Calculations on GeSe<sub>3</sub>Zn [No. 17] with DFT-r2SCAN yield a magnetization M of 0.0 Bohr magnetons per atom. With DFT-PBEsol, we obtain for HfTa2B6 [P6/mmm] a magnetization M of 0.0 Bohr magnetons per atom. Calculations on N<sub>4</sub>Sc<sub>3</sub>Tl<sub>2</sub>Zr<sub>2</sub> [No. 164] with DFT-r2SCAN yield a magnetization M of 0.0 Bohr magnetons per atom. With DFT-r2SCAN, we obtain for Ga2Ge2AsTe [P-3m1] a magnetization M of 0.0 Bohr magnetons per atom. With r2SCAN+rVV10, we obtain for antimony(III) fluoride (SbF<sub>3</sub>) [No. 40] a magnetization M of 0.0 Bohr magnetons per atom. Calculations on BaS<sub>4</sub>W [No. 14] with DFT-r2SCAN yield a magnetization M of 0.0 Bohr magnetons per atom. Calculations on Au<sub>9</sub>Hf [No. 12] with DFT-r2SCAN yield a magnetization M of 0.0 Bohr magnetons per atom. Calculations on AsFe<sub>3</sub> [No. 194] with DFT-r2SCAN yield a magnetization M of 2.0 Bohr magnetons per atom. With DFT-r2SCAN, we obtain for CuGaSr [No. 198] a magnetization M of 0.0 Bohr magnetons per atom. Calculations on CsGaCl4 [Pnma] with r2SCAN+rVV10 yield a magnetization M of 0.0 Bohr magnetons per atom. Calculations on Ge<sub>3</sub>O<sub>12</sub>Sn<sub>4</sub>Ti [No. 122] with DFT-r2SCAN yield a magnetization M of 0.0 Bohr magnetons per atom. With DFT-r2SCAN, we obtain for C<sub>4</sub>In<sub>3</sub>Ta<sub>6</sub> [No. 187] a magnetization M of 0.0 Bohr magnetons per atom. Calculations on Hf<sub>2</sub>N<sub>11</sub>ScTi<sub>6</sub> [No. 8] with DFT-r2SCAN yield a magnetization M of 0.0 Bohr magnetons per atom. Calculations on Fe15Pd44Be [P4/m] with DFT-r2SCAN yield a magnetization M of 1.1 Bohr magnetons per atom. With DFT-r2SCAN, we obtain for BiTe<sub>17</sub>Zr<sub>9</sub> [No. 156] a magnetization M of 0.0 Bohr magnetons per atom. With r2SCAN+rVV10, we obtain for CdMnTe<sub>2</sub> [No. 115] a magnetization M of 0.0 Bohr magnetons per atom.